First-principles data

Compound, Symmetry, Case, Method, Remark, Result
NbWMoSi6, Fmm2, "(100) surface, 4.6 Å film", PBEsol, -, density of states N(E) averaged over approximately E_F ± 0.2 eV 0.671 states/eV per atom
Co2NiSi6, P-3m1, "(11-20) surface, 5.7 Å film", PBEsol, -, density of states N(E) averaged over approximately E_F ± 0.2 eV 0.535 states/eV per atom
HfZrCN(100) surface, "Pmn21, orthorhombic", 4.8 Å film, PBE, -, density of states N(E) averaged over approximately E_F ± 0.2 eV 0.586 states/eV per atom
KNi2Se2(100) surface, "I4/mmm, tetragonal", 7.8 Å film, PBEsol, -, density of states N(E) averaged over approximately E_F ± 0.2 eV 1.039 states/eV per atom
NaHg2(10-10) surface, "P6/mmm, hexagonal", 4.5 Å film, LDA, doubtful, density of states N(E) averaged over approximately E_F ± 0.2 eV 0.290 states/eV per atom
PdNiSi2, P21, "(100) surface, 13.6 Å film", PBEsol, -, density of states N(E) averaged over approximately E_F ± 0.2 eV 0.362 states/eV per atom
rutile VO2(100) surface, "P42/mnm, tetragonal", 11.3 Å film, r2SCAN+rVV10, -, density of states N(E) averaged over approximately E_F ± 0.2 eV 0.329 states/eV per atom; spin polarization P close to the Fermi level 100 %
TiSi, "Cmmm, orthorhombic", -, vdW-DF-cx, -, density of states N(E) averaged over approximately E_F ± 0.2 eV 0.561 states/eV per atom; average Fermi velocity 4.189 10⁵ m/s
AuCuSn2, -, "(10-10) film, about 7 Å thick, with In for the outermost Sn", revPBE, -, density of states N(E) averaged over approximately E_F ± 0.2 eV 0.427 states/eV per atom
PtNiSi2(010) surface, "Pmc21, orthorhombic", 17.6 Å film, PBEsol, -, density of states N(E) averaged over approximately E_F ± 0.2 eV 0.438 states/eV per atom
GaVGe2(11-20) surface, "P3m1, trigonal", 4.1 Å film, PBEsol, -, density of states N(E) averaged over approximately E_F ± 0.2 eV 0.568 states/eV per atom
LiTiO2, "P4/mmm, tetragonal", -, PBE, -, density of states N(E) averaged over approximately E_F ± 0.2 eV 0.295 states/eV per atom; average Fermi velocity 5.279 10⁵ m/s
FeNiAs4(11-20) surface, "R-3m, rhombohedral", 8.2 Å film, rSCAN, doubtful, density of states N(E) averaged over approximately E_F ± 0.2 eV 0.529 states/eV per atom
β-CoAl, -, -, r2SCAN, -, density of states N(E) averaged over approximately E_F ± 0.2 eV 0.379 states/eV per atom; average Fermi velocity 3.153 10⁵ m/s
TiMo, "Cmmm, orthorhombic", -, PBEsol, -, density of states N(E) averaged over approximately E_F ± 0.2 eV 1.089 states/eV per atom; average Fermi velocity 4.814 10⁵ m/s
WGeSi(110) surface, "I4mm, tetragonal", 9.2 Å film, rev-vdW-DF2, -, density of states N(E) averaged over approximately E_F ± 0.2 eV 0.612 states/eV per atom